{"formula": "β-Si3N4(10-10) with 4.5 NH2 and 4.5 NH per nm²", "case": "band of the Si-N stretch of NH2 bonded to Si (mixed with the antisymmetric Si-N stretch of NH bonded to two Si; 4 modes per cell) at the reacting site before the step N-H* + Hf(NMe2)4 → N-Hf(NMe2)3* + HNMe2, 1.3 nm² cell", "xc": "GGA-PBEsol", "mean bond length ⟨r⟩ of the stretching bonds [Å]": 1.738}
{"formula": "hydroxylated α-cristobalite SiO2(101) (single silanols, 4.9 OH/nm²)", "case": "band of the antisymmetric N-C stretch of CH3 bonded to N (mixed with the rock of CH3 bonded to N; the higher in wavenumber of 2 such; 2 modes per cell) at the reacting site after the step O-Mo(NMe2)3* → O-MoH(NMe2)2* + MeN=CH2 (earlier: Mo(NMe2)4 binds at O-H and loses NMe2 as HNMe2), lateral cell size 1.6 nm²", "xc": "r2SCAN+rVV10", "remark": "the product may have lower forms", "mean bond length ⟨r⟩ of the stretching bonds [Å]": 1.456, "axial component of the bond's Cartesian interatomic force constant [eV/Å²]": 18.7, "contribution of the assigned motion to the band [%]": 67}
{"formula": "Si(111)–OH at 100% coverage of the Si atop sites", "case": "band of the Si-O stretch of OH bonded to Si (mixed with the motion of the slab's own bonds; the lower in wavenumber of 2 such; 7 modes per cell) at the reacting site before the step O-H* + HfCl4 → O-HfCl3* + HCl, lateral cell size 1.2 nm²", "xc": "r2SCAN+rVV10", "remark": "an idealized termination", "mean bond length ⟨r⟩ of the stretching bonds [Å]": 1.672, "axial component of the bond's Cartesian interatomic force constant [eV/Å²]": 22.7}
{"formula": "hydroxylated α-Al2O3(0001), with 15.3 bridging OH per nm²", "case": "band of the Al-O stretch of OH bonded to two Al and Hf (mixed with the motion of the slab's own bonds; antisymmetric Al-O stretch of OH bonded to two Al; the lower in wavenumber of 2 such; one mode per cell) at the reacting site before the step O-H* + (O)2HfCl2* → (O)3HfCl* + HCl (earlier: HfCl4 binds at O-H and loses Cl as HCl, then the grafted group loses Cl as HCl to another O-H), 1.4 nm² cell", "xc": "GGA-PBEsol", "mean bond length ⟨r⟩ of the stretching bonds [Å]": 1.888}
{"formula": "bare ruthenium (0001) substrate", "case": "band of the C-C stretch of CH bonded to two C and Ru (mixed with the bend of CH bonded to two C and Ru; the 5th highest in wavenumber of 5 such; one mode per cell) at the reacting site after the step RuCp2 → Ru(C5H5)* + C5H5*, lateral cell size 1.0 nm²", "xc": "r2SCAN+rVV10", "remark": "the product may have lower forms", "mean bond length ⟨r⟩ of the stretching bonds [Å]": 1.468, "axial component of the bond's Cartesian interatomic force constant [eV/Å²]": 21.5, "contribution of the assigned motion to the band [%]": 40}
{"formula": "OH-terminated amorphous InGaZnO4 (6.9 OH nm⁻²)", "case": "band of the antisymmetric Si-C stretch of CH3 bonded to Si (mixed with the rock of CH3 bonded to Si; skeletal bend at Si bonded to two C, N and O; one mode per cell) at the reacting site before the step O-H* + O-SiMe2(NMe2)* → (O)2SiMe2* + HNMe2 (earlier: SiMe2(NMe2)2 binds at O-H and loses NMe2 as HNMe2), lateral cell size 1.2 nm²", "xc": "r2SCAN+rVV10", "remark": "one small patch, and a learned potential made the glass", "mean bond length ⟨r⟩ of the stretching bonds [Å]": 1.856, "axial component of the bond's Cartesian interatomic force constant [eV/Å²]": 15.3, "contribution of the assigned motion to the band [%]": 49}
{"formula": "hydroxylated monoclinic HfO2(-111), with 2.3 terminal OH and 2.3 bridging OH per nm²", "case": "band of the Hf-O stretch of OH bonded to Hf and Zn (one mode per cell) at the reacting site after the step O-H* + ZnEt2 → O-ZnEt* + C2H6, 1.3 nm² cell", "xc": "r2SCAN+rVV10", "remark": "the product may have lower forms", "mean bond length ⟨r⟩ of the stretching bonds [Å]": 2.089, "axial component of the bond's Cartesian interatomic force constant [eV/Å²]": 9.1}
{"formula": "bare molybdenum (110) substrate", "case": "band of the symmetric W-F stretch of F bonded to Mo and W (one mode per cell) at the reacting site before the step WF4* → WF3* + F* (earlier: WF6 dissociates at its bond to F, then the fragment gives F to the face), lateral cell size 1.1 nm²", "xc": "GGA-PBEsol", "mean bond length ⟨r⟩ of the stretching bonds [Å]": 1.965}